First-principles data

r²SCAN+rVV10 gives C0.43Si0.31H0.26 glass (1.889 g/cc) (remark: a learned potential made the glass) a pressure of -3.9 GPa.

r²SCAN+rVV10 gives Si0.22C0.64N0.14 glass (2.626 g/cc) (remark: a learned potential made the glass) a pressure of -0.8 GPa.

r²SCAN+rVV10 gives B0.6C0.17N0.15H0.08 glass (2.468 g/cc) (remark: a learned potential made the glass) a pressure of 3.7 GPa.

r²SCAN+rVV10 predicts that Si0.7C0.13H0.12N0.05 glass (2.350 g/cc) (remark: a learned potential made the glass) has a pressure of -0.9 GPa.

r²SCAN+rVV10 gives Si0.54B0.34C0.12 glass (2.315 g/cc) (remark: a learned potential made the glass) a pressure of -4.5 GPa.

r²SCAN+rVV10 gives C0.7Si0.19H0.11 glass (2.460 g/cc) (remark: a learned potential made the glass) a pressure of 3.0 GPa.

r²SCAN+rVV10 gives Si0.45N0.55 glass (2.805 g/cc) (remark: a learned potential made the glass) a pressure of -8.6 GPa.

r²SCAN+rVV10 gives Si0.55H0.37N0.08 glass (1.890 g/cc) (remark: a learned potential made the glass) a pressure of 0.7 GPa.

r²SCAN+rVV10 gives Si-H glass (30 at.% H, balance Si, 1.919 g/cc) (remark: a learned potential made the glass) a pressure of 0.6 GPa.

r²SCAN+rVV10 gives Si0.76H0.24 glass (2.129 g/cc) (remark: a learned potential made the glass) a pressure of 1.7 GPa.

r²SCAN+rVV10 predicts that amorphous C50Si30H14B6 at 2.181 g/cm³ (remark: a learned potential made the glass) has a pressure of -4.6 GPa.

r²SCAN+rVV10 gives Si glass (2.378 g/cc) (remark: a learned potential made the glass) a pressure of 2.1 GPa.